Within HSE06 on r²SCAN geometries, a Ga atom (neighbours O at 1.80, 1.83, 1.86 and 1.87 Å; nearest metal Zn at 2.92 Å; 2.41 Å from the defect) at interstitial H (charge +1; as a hydroxyl; nearest metals Ga at 2.4 Å, In at 2.7 Å, Ga at 2.8 Å, Zn at 2.9 Å and Ga at 2.9 Å) in low-density a-InGaZnO₄ (ρ = 5.53 g/cm³) (remark: such values missed their lab check; a learned potential made the glass) is found to have a ⁷¹Ga C_Q of -17.2 MHz and a η (EFG) of 0.84.
Within HSE06 on r²SCAN geometries, a Ga atom (bonded to 5 O at 1.87 to 2.03 Å) in amorphous In-Ga-O with In:Ga = 1:5 (defect-free, quenched sample 2) (remark: such values missed their lab check; a learned potential made the glass) is found to have a ⁷¹Ga C_Q of 9.4 MHz.